Computed values

r2SCAN+rVV10 predicts that the Bi₂AsTe (213̄4) surface (R3̄m) has a work function of 4.41 eV.